Computed values

Formula & System & Theory & Remark & Result \\
\hline
bulk Ge (Fd-3m) containing In_Ge defects at a site fraction of 1.56% (6.8×10²⁰ cm⁻³) & periodic dopant array, charge state q = 0, cell fixed to the undoped r2SCAN lattice, local symmetry -43m & DFT-r2SCAN & not checked against measurements & mean In nearest-neighbour bond length 2.558 Å; In off-center displacement 0.00 Å; mean NN distance dNN of the replaced atom (undoped host) 2.458 Å \\
In-doped β-Ga2O3 (C2/m, 8.33% of Ga sites substituted, 3.2×10²¹ cm⁻³) & periodic array of neutral dopants, site beside 6 O, at the undoped r2SCAN lattice, site symmetry m & DFT-r2SCAN & not checked against measurements & mean In nearest-neighbour bond length 2.125 Å; shortest bond length around In 2.062 Å; longest In nearest-neighbor bond length 2.185 Å; In off-center displacement 0.06 Å; mean NN distance dNN of the replaced atom (undoped host) 1.998 Å \\
In-doped β-Ga2O3 (C2/m, 4.17% of Ga sites substituted, 1.6×10²¹ cm⁻³) & periodic array of neutral dopants, site beside 6 O, at the undoped r2SCAN lattice, site symmetry m & DFT-r2SCAN & not checked against measurements & mean In nearest-neighbour bond length 2.127 Å; shortest bond length around In 2.064 Å; longest In nearest-neighbor bond length 2.189 Å; In off-center displacement 0.05 Å; mean NN distance dNN of the replaced atom (undoped host) 1.998 Å; average relative lattice constant change expected on relaxing the supercell 0.451 % \\
In-substituted 4H-SiC (P63mc, 2.78% of C atoms replaced, dopant density 1.3×10²¹ cm⁻³) & periodic array of neutral dopants, site beside 4 Si (hexagonal), at the undoped r2SCAN lattice, site symmetry 3m & DFT-r2SCAN & not checked against measurements; another form is close in energy, and other methods may prefer it & mean In nearest-neighbour bond length 2.274 Å; shortest bond length around In 2.265 Å; longest In nearest-neighbor bond length 2.277 Å; In off-center displacement 0.05 Å; supercell magnetic moment per dopant atom 0.69 μB; mean NN distance dNN of the replaced atom (undoped host) 1.886 Å \\
bulk Si (Fd-3m) containing In_Si defects at a site fraction of 1.85% (9.2×10²⁰ cm⁻³) & periodic dopant array, charge state q = 0, cell fixed to the undoped r2SCAN lattice, local symmetry -43m & DFT-r2SCAN & not checked against measurements & mean In nearest-neighbour bond length 2.512 Å; In off-center displacement 0.00 Å; mean NN distance dNN of the replaced atom (undoped host) 2.357 Å \\
3C-SiC (F-43m) with In on 3.12% of the Si sites (1.5×10²¹ cm⁻³) & periodic array of neutral dopants, at the undoped r2SCAN lattice, site symmetry -43m & DFT-r2SCAN & not checked against measurements & mean In nearest-neighbour bond length 2.122 Å; In off-center displacement 0.00 Å; supercell magnetic moment per dopant atom 0.10 μB; mean NN distance dNN of the replaced atom (undoped host) 1.887 Å \\